At the MACE-MPA-0 (machine-learned potential) level, Sb substituting for Te (next to 3 In, 2 Pb and 1 Th) in ThIn2PbTe4 (P2/m) (1 in 16) shows a substitution energy of 1.11 eV.
At the PBEsol level, TaNbFe2B2 (Amm2) shows a density of states within about 0.4 eV of the Fermi level of 0.418 states/eV per atom, a spin polarisation near the Fermi level of -9.50 % and a largest spin moment on one atom of 2.135 μB.
According to PBEsol, ScAl5N6 (P31m) (remark: doubtful) has a hole mass (harmonic mean over directions) of 1.142 m_e.
According to r2SCAN, a (11-20)-oriented Zr3TiAs4 surface (P3m1) (3.7 Å film) has a mean distance to the nearest neighbour of 2.585 Å, a distance between the film's outermost nuclei of 2.533 Å and a shortest distance between two atoms of 2.503 Å.
According to r2SCAN, indium niobate (C2) has a density of 6.182 g/cm³, a mean distance to the nearest neighbour of 1.955 Å, a lattice constant a of 9.696 Å, a lattice constant b of 11.59 Å, a lattice constant c of 7.083 Å and a β of the conventional cell of 132.8 °.
According to PBEsol, a neutral chlorine vacancy (site 1 of 3) in Cs2AgCl3 (Pnma) (48-atom cell) has a net spin moment of the cell of 1 μB and a largest spin moment on one atom of 0.187 μB.
At the r2SCAN level, a (101)-oriented VCo4Al5 surface (P4/mmm) (5.5 Å film) shows a calculated band gap of 0.00 eV.
At the DSH level, V substituting for Mo in Na2MoO4 (Fddd) (1 in 4) shows a calculated widest gap near the Fermi level of 3.943 eV, a calculated gap between filled and empty levels of 2.879 eV, a net spin moment of the cell of 1 μB and a largest spin moment on one atom of 0.351 μB. Experimentally, undoped Na2MoO4 (Fd-3m) has an optical gap of 4.57 eV (absorption edge from [F(R)hv]^2 plot, UV-Vis diffuse reflectance).
At the r2SCAN level, In6N2P3Sb (Pm) shows a lattice constant a of 5.674 Å, a lattice constant b of 3.993 Å and a lattice constant c of 12.26 Å.
At the DD-r2SCANH level, a neutral yttrium vacancy in scheelite-type yttrium orthovanadate (24-atom cell) shows a calculated widest gap near the Fermi level of 2.029 eV, a calculated gap between filled and empty levels of 1.384 eV, a net spin moment of the cell of 3 μB and a largest spin moment on one atom of 0.497 μB. Experiment gives undoped YVO4 (I41/amd) a band gap of 3.8 eV.
At the LDA+U+SOC level, a (110)-oriented Gd3CuO6 surface (P-1) (5.9 Å film) shows a net moment of 2.08 μB/atom.
At the PET-OMat-S (machine-learned potential) level, an iridium dopant on a rhodium site in RhInBi (F-43m) (1 in 8) shows a substitution energy of 0.52 eV.